DFT results

compound, space group, system, functional, remark, result, experimental value
ordered Hf₀.₅Zr₀.₅Se₂, P4̄m2, -, GLLB-SC, -, electron effective mass 0.49 m_e, -
TiNbSi₄, F222, -1.5% biaxial strain in the (001) plane, DFT (PBEsol), -, cell length a 4.706 Å; lattice constant b 8.121 Å; unit cell dimension c 8.632 Å; ρ 5.097 g/cm³; mean nearest-neighbor separation 2.535 Å; smallest first-neighbour distance of titanium 2.560 Å, -
WPt₃, I4/mmm, -1.5% biaxial strain in the (001) plane, EAM (force field), without LO-TO splitting, top zone-centre optical mode 154 cm^-1, -
ordered W₀.₅Mo₀.₅O₂, P6̄m2, +1% biaxial strain in the (0001) plane, DFT (PBEsol), -, computed minimum direct energy gap 1.219 eV, -
MgSn2O3, P3m1, -, LDA+U, doubtful: the gap is so narrow that the bands may be inverted, electron effective mass 0.43 m_e, -
ordered Hg₀.₅Zn₀.₅S, P3m1, on the lattice of CdZnS2, B3LYP, -, computed minimum direct energy gap 1.757 eV, -
HfZrTi2O8, I-4m2, -, MACE-MPA-0 (machine-learned potential), -, formation energy -3.32 eV atom⁻¹, -
HfSiN₂, P4/mmm, -, PET-OMat-S (machine-learned potential), -, elastic constant C44 23.15 GPa; Poisson's ratio (Voigt–Reuss–Hill average) 0.347, -
Cs₂Zn₃N₂Te, P6/mmm, -, DFT (PBE), -, hole effective mass (harmonic mean over directions) 0.507 m_e, -
ordered Hf₀.₂₅Zr₀.₇₅S₂, P1, -1.6% uniaxial strain along [100], HSE06@PBE, -, computed energy band gap 1.65 eV, -
Nb2WMoS8, Pmm2, +2% biaxial strain in the (010) plane, PBE+D3(BJ), -, computed energy band gap 0.00 eV, -
MgSi₂, R3̄m, "+1.6% uniaxial strain along [0001], other dimensions held", DFT (r2SCAN), -, density of states within about 0.2 eV of the Fermi energy 0.243 states/eV per atom; mean carrier speed at the Fermi energy 7.756 10⁵ m/s, -
Cu₂Sc₂S₃Se, C2, -, DFT (PBEsol), -, atomic volume 21.1 Å³ per atom, -
GaAlPSb, R3m, -, hybrid DFT (HSE06), -, computed minimum direct energy gap 1.093 eV, -
CdS, P63mc, at 4.5 GPa, GLLB-SC, -, electron effective mass 0.17 m_e, CdS (phase not stated) at ambient pressure: electron mass 0.21 m_e (weighted average over directions)
SiNiGe, P63/mmc, -, PET-OMat-S (machine-learned potential), -, atomic volume 14.3 Å³ per atom, -
R-Nb2O5, C2/m, -, DFT (PBEsol), -, hole effective mass (harmonic mean over directions) 1.940 m_e, -
SrTiNi₂Zn, Amm2, -1% biaxial strain in the (001) plane, DFT (PBEsol), -, atomic volume 17.6 Å³ per atom, -
ZrSeTe, P6₃mc, on the lattice of MoSeTe, DFT (LDA), -, density of states within about 0.2 eV of the Fermi energy 0.890 states/eV per atom, -
L12 Fe₃Ga, -, -, DFT (r2SCAN), -, magnetic moment per atom 1.82 μB/atom, -
Sn₃SiGe₅C₉, P31m, -2% biaxial strain in the (0001) plane, SevenNet-0 (machine-learned potential), -, strain energy per atom 12.16 meV/atom; ⟨σ∥⟩ (tension positive) -7.365 GPa, -
rock-salt ZrP, -, -, optB88-vdW, without LO-TO splitting, top zone-centre optical mode 310 cm^-1, -
Fe, I4/mmm, -, DFT (r2SCAN), -, density of states within about 0.4 eV of the Fermi energy 1.104 states/eV per atom; largest local magnetic moment (spin contribution) 2.504 μ_B, "Fe (γ (fcc), Fm-3m): ordered moment 0.7 μB (for Fe, approximate, metastable γ-Fe at low temperature)"
GeScSbS4, I-4m2, -, PET-MAD-S 1.6 (machine-learned potential), -, atomic volume 22.1 Å³ per atom, -